Simulation summary

Rb3YF6 in Fm-3m, no. 225
functional: HSE
computed direct band gap: 7.93 eV

(101)-oriented SrLa2Sc2O7 surface in I4/mmm, no. 139, another cut
functional: r²SCAN
γ_surf: 1.04 J/m²